r2SCAN predicts that RbAu(SeO4)2 in C2/m has a ΔHf of -0.8 eV atom⁻¹.

r²SCAN and r²SCAN+rVV10 predicts that hexagonal aluminium monotelluride (AlTe) in No. 194 has a static k value of 8.